DFT (PBEsol) run on C3 Mo4 in R-3m finished: density of states within about 0.2 eV of the Fermi level = 0.499 states/eV per atom, shear modulus (Hill average) = 130.7 GPa, Young's modulus (Hill average) = 340.3 GPa, elastic constant C11 = 487.8 GPa, elastic constant C12 = 169.7 GPa, elastic constant C13 = 196.6 GPa
DFT (PBEsol) run on Co4 Mg1 Ti3 in R-3m finished: volume = 12.7 Å³ per atom
MACE-MPA-0 (machine-learned potential) run on O11 Sr4 Ti4 in Amm2 finished: shear modulus (Hill average) = 81.11 GPa, Young's modulus (Hill average) = 203.8 GPa, Poisson's ratio (Hill average) = 0.256, longitudinal speed of sound in a polycrystal = 7.174 km/s, transverse speed of sound in a polycrystal = 4.107 km/s, elastic Debye temperature = 577.0 K
r2SCAN-L run on ordered In0.5Ga0.5As0.25Sb0.75 in R-3m, -2.25% uniaxial strain along [0001], other dimensions held (remark: doubtful) finished: density of states within about 0.2 eV of the Fermi level = 0.591 states/eV per atom
DFT (PBEsol) run on nickel(II) molybdate in Cmcm, spins up-down-up-down finished: mean distance to the nearest neighbour = 1.807 Å
DFT-LDA run on Ga1 Pt6 Ta1 in P4/mmm finished: volume = 14.8 Å³ per atom
HSE06@PBE run on Cd1 Pb1 Te2 in P3m1 finished: computed band gap = 1.22 eV
DFT-LDA run on 8H-SiC in P63mc, +5.4% shear strain between [11-20] and [1-100] finished: onset of strong absorption (10 per μm) = 4.539 eV, reflectance at 589 nm = 22.89 %, refractive index at 589 nm = 2.835, extinction coefficient at 589 nm = 0.000, refractive index at 193 nm = 3.987, extinction coefficient at 193 nm = 2.096; vs experiment: unstrained SiC (wurtzite, P63mc): refractive index 2.648 (at 589.5 nm)